Tb10B2Br15 (space group P-1) by r2SCAN+rVV10 → dNN(Tb–B) 2.48 Å, dNN(Tb–Br) 2.83 Å
Mn7BO12 (space group I41/acd) by r2SCAN+U → dNN(B–O) 1.49 Å, dNN(Mn–O) 1.85 Å
ReTlLi2Cl8 (space group P-1) by r2SCAN+rVV10 → dNN(Li–Cl) 2.33 Å, dNN(Re–Cl) 2.33 Å, dNN(Tl–Cl) 2.78 Å
Sc6BiP2S3 (space group C2/m) by r2SCAN → dNN(Sc–S) 2.56 Å, dNN(Sc–P) 2.61 Å, dNN(Sc–Bi) 2.85 Å
ordered Hf0.75Ti0.25As0.5P0.5 (space group P3m1) by r2SCAN → dNN(Ti–P) 2.46 Å, dNN(Hf–P) 2.56 Å, dNN(Ti–As) 2.67 Å, dNN(Hf–As) 2.74 Å
PdCaSr2 (space group Cmcm) by r2SCAN → dNN(Ca–Pd) 2.90 Å, dNN(Sr–Pd) 3.22 Å
Ru2NiHf3 (space group P4/mmm) by r2SCAN → dNN(Hf–Ni) 2.76 Å, dNN(Hf–Ru) 2.79 Å
Rb5Pu2O8(O2)2 (space group P-1) by r2SCAN → shortest O–O distance 1.32 Å, dNN(Pu–O) 1.86 Å, dNN(Rb–O) 2.75 Å
AgK2SbS4 (space group Pnn2) by r2SCAN+rVV10 → dNN(Sb–S) 2.35 Å, dNN(Ag–S) 2.48 Å, dNN(K–S) 3.16 Å
C6H2N10O10 (space group P21/c) by r2SCAN+rVV10 → dNN(C–H) 1.09 Å, dNN(O–N) 1.21 Å, shortest N–N distance 1.26 Å, dNN(C–N) 1.30 Å
Pt12Y3Sb (space group P4/mmm) by r2SCAN → shortest Pt–Pt distance 2.84 Å, dNN(Pt–Sb) 2.84 Å, dNN(Y–Pt) 2.87 Å
Er2LaNa3Te6 (space group C2/m) by r2SCAN+rVV10 → dNN(Er–Te) 3.06 Å, dNN(Na–Te) 3.14 Å, dNN(La–Te) 3.20 Å
NaH2F3 (space group Pnma) by r2SCAN → dNN(H–F) 1.00 Å, dNN(Na–F) 2.27 Å
Sc6Ni5Cu (space group Cmmm) by r2SCAN → dNN(Sc–Ni) 2.71 Å, dNN(Sc–Cu) 2.75 Å
Y8SiTe4S3 (space group R-3m) by r2SCAN+rVV10 → dNN(Y–S) 2.77 Å, dNN(Y–Si) 2.78 Å, dNN(Y–Te) 3.11 Å
RhPdSrO6 (space group P312) by r2SCAN → dNN(Rh–O) 1.93 Å, dNN(Pd–O) 1.98 Å, dNN(Sr–O) 2.51 Å